Computed values

## alpha-quartz SiO2, magnesium–vacancy defect pair (Mg_{Si}–Vac_{O}), net spin 1 μB at charge +1 and 0 μB at charge 0
r2SCAN results
remark: such barriers missed their lab check, and real ones can be far lower
Marcus capture barrier (hole capture at charge 0): 0.00 eV